{"compound": "amorphous SiO2 with 4.1 OH per nm²", "system": "N atom (in C2H8NSi; bonded to H, C and Si; accepting an H bond from O) of the adsorbed product of the step O-SiH2(NEt2)* → O-SiH2(NHEt)* + CH2=CH2 (earlier: SiH2(NEt2)2 binds at O-H and loses NEt2 as HNEt2), coverage 0.69 per nm²", "method": "HSE06 ΔSCF on r²SCAN+rVV10 geometries", "remark": "not checked against measurements; one small patch, and a learned potential made the glass; the surface is metastable, as it has a lower form; the product may have lower forms", "ΔBE(N 1s) relative to N bonded to 2 C and Si in vapor-phase SiH2(NEt2)2 [eV]": 0.95}